Relaxed structures from a DFT study of these cases:
- bis(acetylacetonato)dioxomolybdenum adsorbed on a full inhibitor layer of (dimethylamino)trimethylsilane (bound by SiMe3(NMe2) → SiC5H14N* + ½ H2; 2.0 per nm²) on bare W(110)
- the reaction MoO2(acac)2 → MoO(acac)2* + O* (MoO2(acac)2 = bis(acetylacetonato)dioxomolybdenum) at a full inhibitor layer of (dimethylamino)trimethylsilane (bound by SiMe3(NMe2) → SiC5H14N* + ½ H2; 2.0 per nm²) on bare W(110)
- the reaction MoO2(acac)2 → C10H13MoO6* + H* (by C-H scission; MoO2(acac)2 = bis(acetylacetonato)dioxomolybdenum) at a full inhibitor layer of (dimethylamino)trimethylsilane (bound by SiMe3(NMe2) → SiC5H14N* + ½ H2; 2.0 per nm²) on bare W(110)
- bis(acetylacetonato)dioxomolybdenum adsorbed on a full inhibitor layer of (dimethylamino)trimethylsilane (bound by SiMe3(NMe2) → SiC5H14N* + ½ H2; 2.0 per nm²), less one molecule per cell, on bare W(110)
- the reaction MoO2(acac)2 → C10H13MoO6* + H* (by C-H scission; MoO2(acac)2 = bis(acetylacetonato)dioxomolybdenum) at a full inhibitor layer of (dimethylamino)trimethylsilane (bound by SiMe3(NMe2) → SiC5H14N* + ½ H2; 2.0 per nm²), less one molecule per cell, on bare W(110)

They can include metastable forms and reference structures, such as a clean host or a free molecule. Learned potentials proposed many of the starting structures, and made any amorphous part.

A slab (C25H56MoN3O6Si3W84), relaxed in r2SCAN+rVV10 with the first 42 atoms held:
178
Lattice="12.9382 0 0 -5.9863 11.47 0 0 0 30" pbc="T T F"
W 3.862 0.273 6
W 11.586 0.819 6
W 6.373 1.365 6
W 1.159 1.912 6
W 8.883 2.458 6
W 3.669 3.004 6
W -1.545 3.55 6
W 6.179 4.096 6
W 0.965 4.643 6
W 8.69 5.189 6
W 3.476 5.735 6
W -1.738 6.281 6
W 5.986 6.827 6
W 0.772 7.374 6
W 8.497 7.92 6
W 3.283 8.466 6
W -1.931 9.012 6
W 5.793 9.558 6
W 0.579 10.104 6
W -4.635 10.651 6
W 3.09 11.197 6
W 0 0 8.235
W 7.724 0.546 8.235
W 2.51 1.092 8.235
W 10.235 1.639 8.235
W 5.021 2.185 8.235
W -0.193 2.731 8.235
W 7.531 3.277 8.235
W 2.317 3.823 8.235
W 10.042 4.37 8.235
W 4.828 4.916 8.235
W -0.386 5.462 8.235
W 7.338 6.008 8.235
W 2.124 6.554 8.235
W -3.09 7.101 8.235
W 4.635 7.647 8.235
W -0.579 8.193 8.235
W 7.145 8.739 8.235
W 1.931 9.285 8.235
W -3.283 9.832 8.235
W 4.441 10.378 8.235
W -0.772 10.924 8.235
W 5.802 9.551 10.431
W 3.865 0.269 10.481
W 11.589 0.821 10.463
W 6.368 1.382 10.455
W 1.171 1.91 10.482
W 8.888 2.462 10.482
W 3.654 2.983 10.497
W -1.534 3.58 10.477
W 6.181 4.107 10.476
W 0.963 4.636 10.494
W 8.691 5.184 10.487
W 3.464 5.722 10.468
W -1.743 6.27 10.485
W 5.979 6.82 10.46
W 0.767 7.369 10.498
W 8.486 7.901 10.469
W 3.278 8.47 10.466
W -1.939 9.008 10.459
W 0.585 10.109 10.483
W -4.621 10.668 10.487
W 3.074 11.19 10.464
W 10.292 1.654 12.599
W 5.09 2.164 12.616
W -0.204 2.676 12.612
W 4.802 4.894 12.628
W 2.117 6.561 12.616
W -3.116 7.081 12.622
W 4.584 7.672 12.58
W -0.61 8.191 12.612
W 7.113 8.744 12.581
W -3.287 9.781 12.606
W 4.411 10.343 12.593
W -0.738 10.935 12.576
W 6.951 11.425 12.632
W 7.781 0.535 12.662
W 7.573 3.244 12.656
W 2.339 3.786 12.694
W 9.979 4.402 12.739
W 7.292 6.069 12.713
W 2.541 1.072 12.844
W 1.863 9.257 12.792
W -0.433 5.501 12.865
H 1.406 5.226 13.718
C 9.471 0.298 14.271
C 1.36 2.582 14.428
H 4.268 10.891 14.441
H 0.232 2.793 14.551
H 10.078 1.162 14.685
H 7.962 3.136 14.705
C 8.852 3.858 14.69
H 4.762 5.543 14.696
H 6.495 10.867 14.66
H 1.808 3.455 14.962
H 5.817 4.091 15.043
N 6.83 5.969 15.021
H -3.962 9.83 14.969
N 1.777 9.55 15.149
H -2.192 9.903 15.148
N 2.82 0.31 15.158
H 4.877 0.716 15.217
H 9.58 3.221 15.216
H -0.538 4.18 15.246
C -0.609 5.266 15.234
H 5.605 7.681 15.172
H -0.118 8.611 15.247
H -0.15 10.389 15.213
C 5.636 5.138 15.28
H 7.34 8.003 15.34
H -1.637 5.568 15.382
H 2.041 7.47 15.394
C 12.799 0.009 15.539
H 3.523 8.413 15.532
C -3.132 10.351 15.478
Si 1.333 1.144 15.613
H -3.078 7.138 15.58
C 6.541 7.303 15.597
C 0.374 9.521 15.609
H 6.685 1.39 15.712
H 3.867 2.069 15.732
Si 2.502 11.125 15.715
C 3.978 0.984 15.775
Si 8.25 5.196 15.834
C 2.467 8.397 15.784
H 11.921 0.582 15.85
H 5.292 5.229 16.312
C 0.224 5.8 16.286
H 6.983 10.711 16.305
C 9.378 6.571 16.384
C 7.303 0.886 16.452
O 1.422 5.284 16.451
H -3.24 10.171 16.559
H 6.413 7.247 16.686
H 0.318 9.527 16.707
H 4.084 0.689 16.827
H 7.932 1.644 16.93
H -1.207 7.239 16.906
H 2.352 8.415 16.869
H 4.481 10.047 16.858
H -2.791 6.132 17.02
H 8.81 7.265 17.008
C -0.252 6.806 17.148
C 3.678 10.735 17.127
H 6.669 0.455 17.23
H 6.9 3.677 17.336
C 1.353 1.593 17.42
O 3.543 3.877 17.381
O 3.876 6.547 17.37
H 10.12 0.201 17.467
C 7.638 4.47 17.46
H 0.471 2.197 17.654
H 2.223 2.172 17.723
Mo 2.801 5.336 17.893
H 1.296 0.679 18.021
H 8.489 4.055 18.009
H 3.147 10.303 17.98
H 7.187 5.24 18.094
C 0.382 7.27 18.29
O 1.523 6.877 18.706
H -1.241 8.639 18.729
O 1.227 4.253 18.97
C -0.29 8.308 19.145
H 0.375 9.167 19.267
O 3.561 5.375 19.778
H -1.147 4.003 20.005
H -0.457 7.896 20.143
H -0.306 2.476 20.223
C 0.961 4.178 20.2
C -0.339 3.517 20.556
C 3.07 5.184 20.95
C 1.82 4.645 21.211
H -0.548 3.547 21.623
H 4.923 5.031 21.975
H 4.227 6.643 21.966
C 3.985 5.582 22.065
H 1.516 4.536 22.242
H 3.545 5.398 23.043

A slab (C25H56MoN3O6Si3W84), relaxed in r2SCAN+rVV10 with the first 42 atoms held:
178
Lattice="12.9382 0 0 -5.9863 11.47 0 0 0 30" pbc="T T F"
W 3.862 0.273 6
W 11.586 0.819 6
W 6.373 1.365 6
W 1.159 1.912 6
W 8.883 2.458 6
W 3.669 3.004 6
W -1.545 3.55 6
W 6.179 4.096 6
W 0.965 4.643 6
W 8.69 5.189 6
W 3.476 5.735 6
W -1.738 6.281 6
W 5.986 6.827 6
W 0.772 7.374 6
W 8.497 7.92 6
W 3.283 8.466 6
W -1.931 9.012 6
W 5.793 9.558 6
W 0.579 10.104 6
W -4.635 10.651 6
W 3.09 11.197 6
W 0 0 8.235
W 7.724 0.546 8.235
W 2.51 1.092 8.235
W 10.235 1.639 8.235
W 5.021 2.185 8.235
W -0.193 2.731 8.235
W 7.531 3.277 8.235
W 2.317 3.823 8.235
W 10.042 4.37 8.235
W 4.828 4.916 8.235
W -0.386 5.462 8.235
W 7.338 6.008 8.235
W 2.124 6.554 8.235
W -3.09 7.101 8.235
W 4.635 7.647 8.235
W -0.579 8.193 8.235
W 7.145 8.739 8.235
W 1.931 9.285 8.235
W -3.283 9.832 8.235
W 4.441 10.378 8.235
W -0.772 10.924 8.235
W 5.805 9.548 10.434
W 3.865 0.278 10.483
W 11.589 0.818 10.465
W 6.368 1.387 10.461
W 1.167 1.912 10.486
W 8.881 2.453 10.478
W 3.65 2.985 10.498
W -1.539 3.576 10.474
W 6.178 4.108 10.476
W 0.962 4.639 10.493
W 8.677 5.175 10.49
W 3.466 5.726 10.469
W -1.743 6.274 10.481
W 5.977 6.818 10.462
W 0.767 7.373 10.497
W 8.489 7.899 10.465
W 3.281 8.466 10.47
W -1.936 9.014 10.455
W 0.584 10.114 10.482
W -4.617 10.673 10.479
W 3.073 11.187 10.464
W 10.293 1.642 12.599
W 5.082 2.187 12.623
W -0.205 2.679 12.61
W 4.828 4.911 12.607
W 2.12 6.556 12.623
W -3.099 7.089 12.599
W 4.602 7.649 12.612
W -0.598 8.203 12.609
W 7.118 8.745 12.556
W -3.285 9.798 12.591
W 4.413 10.326 12.585
W -0.738 10.943 12.583
W 6.962 11.432 12.642
W 7.785 0.54 12.658
W 7.56 3.277 12.72
W 2.34 3.8 12.7
W 10.004 4.385 12.663
W 2.545 1.088 12.848
W 7.305 6.057 12.759
W 1.867 9.25 12.794
W -0.442 5.501 12.854
H 1.378 5.248 13.74
C 9.469 0.269 14.262
C 1.319 2.61 14.438
H 4.261 10.853 14.423
H 0.195 2.834 14.552
H 6.472 10.797 14.56
H 10.094 1.128 14.671
C 8.639 3.703 14.658
H 9.601 4.286 14.764
H -3.9 9.908 14.893
H 1.763 3.472 14.988
H 8.88 2.743 15.127
N 7.432 6.324 15.143
H -3.4 6.631 15.144
H 8.549 8.094 15.107
N 2.809 0.38 15.168
H -0.688 4.152 15.228
C -0.779 5.237 15.204
N 1.795 9.5 15.151
H -2.135 10.011 15.152
H -0.128 10.358 15.232
H 4.846 0.872 15.289
H -1.818 5.513 15.341
H 6.246 8.062 15.337
H -0.107 8.576 15.26
H 5.167 4.042 15.399
H 2.012 7.415 15.399
C 6.808 11.412 15.438
H 5.339 6.546 15.457
C 8.626 7.098 15.538
H 3.52 8.319 15.532
C -3.099 10.422 15.455
Si 1.271 1.143 15.583
C 0.393 9.482 15.62
H 6.757 1.317 15.701
C 6.27 7.038 15.73
Si 2.541 11.061 15.72
H 11.902 0.456 15.798
C 3.919 1.093 15.825
H 3.758 2.171 15.793
Si 7.559 4.65 15.838
C 2.463 8.331 15.786
H 7.034 10.621 16.166
C 5.852 4.06 16.252
C -0.017 5.793 16.294
C 7.332 0.801 16.468
O 1.206 5.357 16.482
H -3.255 10.202 16.523
H 8.716 7.177 16.63
H 5.886 3.055 16.673
H 0.346 9.482 16.718
H 6.34 7.076 16.826
H 4.538 9.97 16.816
H 4.01 0.789 16.877
H -1.608 7.062 16.912
H 2.346 8.354 16.87
H 7.931 1.547 17
H 5.421 4.711 17.016
C 3.741 10.656 17.106
H 6.653 0.351 17.195
C -0.602 6.743 17.152
C 1.148 1.549 17.4
H 9.511 5.025 17.395
H 10.188 0.116 17.452
C 8.456 4.756 17.496
O 3.677 6.438 17.539
H 0.296 2.217 17.559
O 3.126 3.823 17.717
H 2.017 2.059 17.809
H 0.958 0.632 17.966
H 8.414 3.768 17.967
Mo 2.456 5.36 18.03
H 3.219 10.212 17.959
H 7.981 5.456 18.19
C 0.014 7.304 18.261
O 1.195 7.015 18.653
H -1.677 8.596 18.668
O 0.689 4.379 18.942
C -0.714 8.319 19.095
H -0.093 9.21 19.21
H -1.834 4.46 19.737
H -1.168 2.854 19.966
O 2.958 5.47 19.989
C 0.25 4.427 20.12
H -0.869 7.912 20.098
C -1.129 3.88 20.339
C 2.292 5.397 21.088
C 0.987 4.947 21.203
H -1.434 3.903 21.383
H 0.539 4.938 22.186
H 3.33 6.895 22.169
C 3.061 5.843 22.291
H 3.995 5.282 22.353
H 2.495 5.717 23.211

A slab (C15H42N3Si3W84), relaxed in r2SCAN+rVV10 with the first 42 atoms held:
147
Lattice="12.9382 0 0 -5.9863 11.47 0 0 0 25" pbc="T T F"
W 3.862 0.273 6
W 11.586 0.819 6
W 6.373 1.365 6
W 1.159 1.912 6
W 8.883 2.458 6
W 3.669 3.004 6
W -1.545 3.55 6
W 6.179 4.096 6
W 0.965 4.643 6
W 8.69 5.189 6
W 3.476 5.735 6
W -1.738 6.281 6
W 5.986 6.827 6
W 0.772 7.374 6
W 8.497 7.92 6
W 3.283 8.466 6
W -1.931 9.012 6
W 5.793 9.558 6
W 0.579 10.104 6
W -4.635 10.651 6
W 3.09 11.197 6
W 0 0 8.235
W 7.724 0.546 8.235
W 2.51 1.092 8.235
W 10.235 1.639 8.235
W 5.021 2.185 8.235
W -0.193 2.731 8.235
W 7.531 3.277 8.235
W 2.317 3.823 8.235
W 10.042 4.37 8.235
W 4.828 4.916 8.235
W -0.386 5.462 8.235
W 7.338 6.008 8.235
W 2.124 6.554 8.235
W -3.09 7.101 8.235
W 4.635 7.647 8.235
W -0.579 8.193 8.235
W 7.145 8.739 8.235
W 1.931 9.285 8.235
W -3.283 9.832 8.235
W 4.441 10.378 8.235
W -0.772 10.924 8.235
W 5.802 9.543 10.436
W 3.867 0.275 10.476
W 11.591 0.822 10.47
W 6.372 1.384 10.468
W 1.166 1.925 10.485
W 8.879 2.457 10.486
W 3.664 2.99 10.481
W -1.548 3.55 10.467
W 6.179 4.109 10.477
W 0.962 4.64 10.477
W 8.675 5.176 10.499
W 3.469 5.719 10.468
W -1.747 6.269 10.479
W 5.977 6.821 10.471
W 0.777 7.39 10.473
W 8.487 7.904 10.464
W 3.283 8.469 10.48
W -1.932 9.018 10.461
W 0.586 10.114 10.486
W -4.626 10.672 10.464
W 3.077 11.187 10.473
W 0.018 0.02 12.601
W 10.288 1.646 12.612
W 5.061 2.187 12.606
W 4.811 4.905 12.613
W -0.426 5.504 12.605
W 2.106 6.554 12.612
W -3.099 7.103 12.616
W 4.598 7.646 12.615
W -0.588 8.203 12.62
W 7.122 8.773 12.566
W -3.275 9.815 12.595
W 4.442 10.338 12.612
W -0.731 10.92 12.608
W 7.779 0.523 12.669
W -0.2 2.718 12.677
W 7.557 3.291 12.728
W 2.287 3.826 12.706
W 10.015 4.381 12.692
W 2.522 1.043 12.759
W 7.309 6.067 12.762
W 1.886 9.24 12.808
C 9.469 0.258 14.295
H 4.339 10.919 14.46
C 1.033 3.38 14.6
H -0.097 3.531 14.632
H 10.036 1.138 14.73
C 8.627 3.719 14.673
H 9.632 4.249 14.774
H 1.331 4.367 14.995
H 8.825 2.746 15.138
H -4.181 8.095 15.081
H 4.659 0.53 15.183
N 2.592 0.87 15.159
N 7.522 6.385 15.17
H -3.291 6.563 15.197
N 1.864 9.359 15.209
H -2.88 10.297 15.222
H 4.208 2.238 15.267
H 2.279 7.3 15.405
H 0.106 8.204 15.405
H 6.414 8.173 15.359
H -0.17 9.953 15.383
H -4.619 10.617 15.385
H 12.377 0.446 15.504
H 5.163 4.258 15.473
H 5.449 6.696 15.47
C 8.76 7.106 15.549
H 3.708 8.34 15.454
C 3.947 1.237 15.616
H 6.621 1.153 15.637
C 0.494 9.17 15.748
C -3.63 10.971 15.667
Si 2.506 10.996 15.71
Si 1.365 2.036 15.818
C 6.398 7.151 15.754
C 2.673 8.25 15.78
Si 7.604 4.71 15.858
C -0.174 1.088 16.301
C 5.876 4.163 16.296
C 7.205 0.671 16.419
H 11.981 1.817 16.532
H 5.896 3.116 16.605
H 8.836 7.224 16.637
H 4.026 1.201 16.711
H 0.504 9.175 16.849
H 4.58 10.102 16.828
H -3.515 10.934 16.761
H 6.48 7.197 16.851
H 2.623 8.25 16.877
H 7.751 1.449 16.963
H 6.537 0.183 17.131
H 5.518 4.749 17.148
C 3.719 10.709 17.117
H -0.009 0.477 17.193
H 2.915 3.41 17.233
H 10.086 0.212 17.44
C 2.031 2.791 17.403
H 9.563 4.981 17.427
C 8.496 4.766 17.519
H 1.249 3.437 17.816
H 8.4 3.78 17.985
H 3.246 10.239 17.984
H 2.274 2.048 18.166
H 8.06 5.487 18.216

A slab (C15H42N3Si3W84), relaxed in r2SCAN+rVV10 with the first 42 atoms held:
147
Lattice="12.9382 0 0 -5.9863 11.47 0 0 0 25" pbc="T T F"
W 3.862 0.273 6
W 11.586 0.819 6
W 6.373 1.365 6
W 1.159 1.912 6
W 8.883 2.458 6
W 3.669 3.004 6
W -1.545 3.55 6
W 6.179 4.096 6
W 0.965 4.643 6
W 8.69 5.189 6
W 3.476 5.735 6
W -1.738 6.281 6
W 5.986 6.827 6
W 0.772 7.374 6
W 8.497 7.92 6
W 3.283 8.466 6
W -1.931 9.012 6
W 5.793 9.558 6
W 0.579 10.104 6
W -4.635 10.651 6
W 3.09 11.197 6
W 0 0 8.235
W 7.724 0.546 8.235
W 2.51 1.092 8.235
W 10.235 1.639 8.235
W 5.021 2.185 8.235
W -0.193 2.731 8.235
W 7.531 3.277 8.235
W 2.317 3.823 8.235
W 10.042 4.37 8.235
W 4.828 4.916 8.235
W -0.386 5.462 8.235
W 7.338 6.008 8.235
W 2.124 6.554 8.235
W -3.09 7.101 8.235
W 4.635 7.647 8.235
W -0.579 8.193 8.235
W 7.145 8.739 8.235
W 1.931 9.285 8.235
W -3.283 9.832 8.235
W 4.441 10.378 8.235
W -0.772 10.924 8.235
W 5.808 9.549 10.449
W 3.858 0.249 10.471
W 11.583 0.816 10.48
W 6.359 1.378 10.459
W 1.149 1.912 10.471
W 8.877 2.441 10.47
W 3.671 2.997 10.484
W -1.563 3.548 10.462
W 6.179 4.109 10.498
W 0.955 4.646 10.461
W 8.682 5.188 10.468
W 3.478 5.736 10.465
W -1.734 6.287 10.457
W 5.969 6.811 10.48
W 0.784 7.397 10.478
W 8.497 7.925 10.479
W 3.283 8.472 10.477
W -1.931 9.017 10.467
W 0.583 10.114 10.485
W -4.625 10.666 10.501
W 3.07 11.188 10.475
W 5.045 2.163 12.609
W -0.212 2.726 12.634
W 7.543 3.28 12.649
W 2.32 3.884 12.615
W 10.094 4.369 12.594
W -0.377 5.505 12.611
W 2.123 6.558 12.62
W -3.063 7.08 12.593
W 4.62 7.623 12.621
W -0.586 8.213 12.622
W 7.126 8.701 12.584
W 4.423 10.367 12.599
W -0.767 10.917 12.608
W 7.756 0.537 12.662
W 2.482 1.078 12.743
W 10.249 1.676 12.65
W 7.379 5.97 12.713
W 6.904 11.432 12.681
W 4.798 4.907 12.792
W 1.91 9.229 12.811
W -3.293 9.807 12.801
C 1.461 2.542 14.093
C 9.347 0.319 14.314
H 2.064 3.464 14.474
H 4.143 10.936 14.485
C 7.701 4.719 14.607
H 7.695 3.577 14.691
H 9.91 1.192 14.765
H 6.216 11.153 14.784
H 5.727 2.536 14.897
H 0.901 2.361 15.013
H 3.935 2.538 14.983
H 8.689 4.955 15.031
N -3.571 9.676 15.041
Si -4.09 11.461 14.958
H 7.407 8.879 15.058
N 4.843 4.44 15.214
H 3.462 7.665 15.183
N 2.184 9.322 15.214
H 5.852 0.255 15.377
C 4.848 2.976 15.398
H 8.7 7.719 15.414
H 4.303 9.179 15.449
H 0.112 9.042 15.461
H -1.574 10.146 15.496
C -5.928 11.457 15.503
H 1.072 7.573 15.599
H -1.978 8.423 15.574
C -4.567 8.752 15.568
H 2.791 4.482 15.737
H 5.86 7.516 15.68
C 3.397 8.627 15.698
Si 2.28 11.071 15.674
C -2.336 9.433 15.799
H -0.234 0.967 15.883
Si 6.402 5.083 15.878
H 3.61 6.024 15.883
C 1.039 8.636 15.852
C 3.724 4.959 16.033
C 6.596 0.246 16.174
H 6.904 10.734 16.318
H 6.721 1.271 16.524
H 4.9 2.696 16.457
C 6.124 6.821 16.475
H 3.766 0.643 16.56
C 2.677 0.674 16.554
H 8.212 8.93 16.642
H 2.369 1.71 16.709
H 3.353 8.474 16.784
H 1.068 8.747 16.946
H -2.514 9.528 16.879
H 7.033 7.17 16.966
H 0.243 11.129 17.023
H 3.891 4.753 17.1
H 4.328 10.948 17.142
H 5.338 6.82 17.234
H 7.196 3.141 17.283
C 3.28 11.23 17.261
H 2.316 0.089 17.407
C 6.834 4.154 17.462
H 9.245 0.809 17.574
H 7.647 4.701 17.95
H 2.856 10.642 18.08
H 6.011 4.1 18.179

A slab (C25H56MoN3O6Si3W84), relaxed in r2SCAN+rVV10 with the first 42 atoms held:
178
Lattice="12.9382 0 0 -5.9863 11.47 0 0 0 30" pbc="T T F"
W 3.862 0.273 6
W 11.586 0.819 6
W 6.373 1.365 6
W 1.159 1.912 6
W 8.883 2.458 6
W 3.669 3.004 6
W -1.545 3.55 6
W 6.179 4.096 6
W 0.965 4.643 6
W 8.69 5.189 6
W 3.476 5.735 6
W -1.738 6.281 6
W 5.986 6.827 6
W 0.772 7.374 6
W 8.497 7.92 6
W 3.283 8.466 6
W -1.931 9.012 6
W 5.793 9.558 6
W 0.579 10.104 6
W -4.635 10.651 6
W 3.09 11.197 6
W 0 0 8.235
W 7.724 0.546 8.235
W 2.51 1.092 8.235
W 10.235 1.639 8.235
W 5.021 2.185 8.235
W -0.193 2.731 8.235
W 7.531 3.277 8.235
W 2.317 3.823 8.235
W 10.042 4.37 8.235
W 4.828 4.916 8.235
W -0.386 5.462 8.235
W 7.338 6.008 8.235
W 2.124 6.554 8.235
W -3.09 7.101 8.235
W 4.635 7.647 8.235
W -0.579 8.193 8.235
W 7.145 8.739 8.235
W 1.931 9.285 8.235
W -3.283 9.832 8.235
W 4.441 10.378 8.235
W -0.772 10.924 8.235
W 11.587 0.804 10.449
W 8.479 7.918 10.45
W 5.797 9.555 10.438
W 3.863 0.27 10.491
W 6.37 1.382 10.471
W 1.164 1.895 10.478
W 8.875 2.461 10.479
W 3.663 2.995 10.503
W -1.558 3.554 10.463
W 6.183 4.103 10.489
W 0.981 4.634 10.459
W 8.679 5.197 10.492
W 3.468 5.713 10.461
W -1.739 6.286 10.487
W 5.964 6.812 10.459
W 0.765 7.367 10.496
W 3.272 8.467 10.477
W -1.941 8.993 10.479
W 0.575 10.11 10.494
W -4.616 10.659 10.486
W 3.084 11.209 10.464
W 10.274 1.661 12.611
W 5.068 2.201 12.62
W -0.188 2.635 12.588
W 2.294 3.829 12.639
W -0.41 5.426 12.639
W 4.631 7.661 12.556
W 7.156 8.702 12.564
W -3.263 9.797 12.627
W 4.392 10.356 12.618
W -0.731 10.926 12.584
W 6.947 11.422 12.636
W 7.776 0.572 12.696
W 7.512 3.324 12.716
W 10.073 4.337 12.714
W 4.741 4.928 12.738
W 7.349 5.986 12.66
W 2.045 6.526 12.675
W -3.081 7.104 12.717
W 1.934 9.326 12.665
W 2.571 1.059 12.823
W -0.585 8.132 12.816
O 1.198 7.951 13.896
O -1.486 4.633 14.229
C 9.456 0.408 14.332
C 1.205 2.666 14.453
H 6.413 10.771 14.474
H 4.103 10.903 14.505
H 10.198 1.266 14.578
H 0.101 2.92 14.611
C 7.522 4.811 14.624
H 7.111 3.792 14.839
H -4.033 9.843 14.783
H 1.639 3.563 14.94
Mo -1.91 6.39 14.895
H -2.229 9.935 14.92
H 5.51 8.099 14.982
N 2.751 0.318 15.124
H 8.493 4.873 15.124
N 4.679 5.216 15.076
H 3.686 7.101 15.083
H 0.183 11.056 15.18
H 4.771 0.894 15.348
H 3.51 3.508 15.252
H 2.634 5.706 15.337
C -3.182 10.337 15.294
C 6.754 11.427 15.338
H 7.22 8.062 15.406
Si 1.226 1.13 15.511
H 5.226 3.217 15.468
Si 6.299 5.788 15.641
C 3.619 6.126 15.564
H 0 9.37 15.643
H 11.847 0.493 15.651
C 4.416 3.91 15.693
C 6.239 7.661 15.672
H 6.814 1.816 15.847
C 3.844 0.9 15.923
O 0.33 5.529 15.919
O -3.664 7.306 16.008
C 0.421 10.323 15.96
Si 8.713 0.237 16.062
N 1.854 10.228 16.088
H 6.936 10.642 16.082
H 3.611 1.92 16.197
O -1.253 7.779 16.326
H 1.877 8.154 16.272
H -3.247 10.039 16.344
C 7.656 1.697 16.529
H 8.254 2.613 16.484
O -2.347 4.944 16.548
H 3.416 8.947 16.637
H 3.694 6.266 16.652
H 5.976 8.004 16.68
C 2.332 9.029 16.743
H 4.299 3.991 16.78
H 3.974 0.33 16.85
H -0.076 10.638 16.888
H 2.006 4.065 17.065
C 0.593 5.68 17.133
H 7.969 9.132 17.173
C 9.123 7.301 17.272
H 4.757 10.776 17.252
C 10.05 0.138 17.379
H 10.633 1.062 17.428
C 1.165 1.428 17.371
C 6.41 5.256 17.445
H 7.278 1.579 17.55
C -0.764 7.698 17.505
H 0.243 1.96 17.623
H 6.472 4.172 17.553
C 10.219 5.154 17.733
H 1.996 1.989 17.793
C 1.56 4.727 17.8
H 2.091 8.996 17.818
H 1.125 0.455 17.874
H 7.305 5.673 17.906
C 8.343 8.432 17.911
H 5.546 5.61 18.018
C 0.064 6.689 17.962
H -1.746 9.549 17.985
C 9.585 6.326 18.157
H 9.555 0.011 18.348
H 2.343 5.268 18.335
H 9.665 3.263 18.535
H -1.537 3.566 18.528
H 1.024 4.125 18.538
H 7.501 8.039 18.486
C -1.108 8.811 18.466
H -3.949 8.961 18.616
C 10.429 4.027 18.709
H -0.204 9.306 18.828
H 0.401 6.737 18.99
H 9.338 6.435 19.206
H -1.628 8.394 19.331
H 10.358 4.356 19.745
